First-principles data

With LAK on r2SCAN geometries, we obtain for an O atom (bonded to 2 In and 2 Zn; 2.78 Å from the defect) at interstitial H (charge -1; as H on metal; nearest metals In at 2.1 Å, In at 2.1 Å, Zn at 2.7 Å, Ga at 2.7 Å and In at 2.7 Å) in amorphous InGaZnO4 (remark: such values missed their lab check; a learned potential made the glass; usually not the lowest form at this charge; the sign means little, as η is near 1) a NQCC C_Q for ¹⁷O of -1.38 MHz.